Simulation summary

DFT-PBE run on CoNi2Si6 (space group P-3m1), (11-20) surface, 7.6 Å film finished: E_surf = 1.34 J/m^2
DFT-PBE run on fluorite-type cobalt disilicide (space group Fm-3m), (311) facet, d_slab = 8.0 Å (remark: doubtful: it includes the strain energy of another functional's geometry) finished: E_surf = 2.00 J/m^2
DFT-PBEsol run on rocksalt zinc(II) oxide (space group Fm-3m), (001) facet, d_slab = 12.8 Å finished: ionization energy = 5.18 eV [observed: ZnO (P63mc): ionisation energy = 7.92 eV]
DFT-PBEsol run on Nb3TaN4 (space group Pmm2), neutral V_N (next to 5 Nb and 1 Ta), 32-atom host supercell finished: theoretical energy gap between occupied and unoccupied states = 0.000 eV
DFT-PBE run on Ga2BP3 (space group Pm), Zn_Ga (site 4 of 4), on 1 of 8 sublattice sites finished: substitutional energy = 0.65 eV
DFT (r2SCAN) run on V2Si3C5 (space group P3m1) finished: density of states within about 0.4 eV of the Fermi energy = 0.339 states/eV per atom, near-EF spin polarization = 17.49 %, largest atomic spin magnetic moment = 0.201 μB
PET-OMAD-S (machine-learned potential) run on TiHfSi4 (space group F222), neutral V_Si (10-fold site), 36-atom supercell, elemental reference states finished: E_form = 2.39 eV
DFT-PBE run on LiF (lithium fluoride), S_F, on 1 of 27 sublattice sites finished: total magnetic moment per cell = 1 μB, largest atomic spin magnetic moment = 0.470 μB
DFT-PBEsol run on NbTi4N5 (space group Immm) finished: density of states within about 0.2 eV of the Fermi energy = 0.425 states/eV per atom
DFT-PBE run on GaIn3O6 (space group R3) (remark: doubtful: it includes the strain energy of another functional's geometry) finished: formation energy per atom = -1.59 eV per atom
vdW-DF run on PdTiSi2 (space group Pmn21), (100) facet, d_slab = 3.9 Å (remark: doubtful: it includes the strain energy of another functional's geometry) finished: E_surf = 1.14 J/m^2
DFT-PBEsol run on In4As3N (space group Pm-3m) finished: cell volume per atom = 20.4 A^3/atom
TPSS run on Al2Ga2InAs5 (space group Imm2), (010) facet, d_slab = 6.1 Å finished: E_vac − E_CBM = 4.88 eV
PBEsol+D3(BJ) run on hcp copper (space group P63/mmc), (10-11) facet, d_slab = 3.9 Å finished: density of states within about 0.2 eV of the Fermi energy = 0.357 states/eV per atom
DFT-PBE run on NaLi2Rh3O6 (space group C2/m) finished: D_calc = 5.967 g/cm³, average nearest-neighbor distance = 2.103 Å, cell length a = 5.394 Å, unit-cell parameter b = 9.322 Å, c-axis length = 5.214 Å, β (conventional cell) = 110.4 deg
DFT-PBEsol run on InAu, (110)-oriented film, ≈8 Å thick, Au → Cu substitution at the outermost Au sites finished: work function φ = 4.33 eV
HSE06@PBE run on RbKCs2S6 (space group Cm) finished: theoretical direct band gap = 2.541 eV
DFT (r2SCAN) run on ZnHgS2 (space group P63mc), Cl_S (next to 1 Hg and 3 Zn), on 1 of 16 sublattice sites finished: substitutional energy = 0.69 eV
DFT-PBEsol run on Sc2BiSbSe2Te4 (space group Pm) finished: hole effective mass (harmonic mean over directions) = 0.291 mₑ
DFT-PBE run on Pt3TeSe5 (space group P31m) finished: density of states within about 0.4 eV of the Fermi energy = 0.297 states/eV per atom
DFT-PBEsol run on Al2Ru (space group I4/mmm), (110) facet, d_slab = 13.3 Å finished: E_surf = 1.96 J/m^2
DFT-PBE run on GaF3 (gallium trifluoride) (space group R-3c) finished: cell length a = 5.102 Å, c-axis length = 13.29 Å, D_calc = 4.214 g/cm³, average nearest-neighbor distance = 1.924 Å, average distance d_avg from Ga to the 6 nearest atoms = 1.924 Å [observed: a = 5, c = 12.97 Å (VF3 type), density = 4.47 g/cm³ (rhombohedral)]
hybrid DFT (HSE06) run on KH (potassium hydride) (space group Fm-3m), (110) facet, d_slab = 11.9 Å finished: ionization energy = 4.11 eV
DFT-PBE run on CoFeB2 (space group Amm2), (010) facet, d_slab = 4.3 Å finished: E_surf = 3.18 J/m^2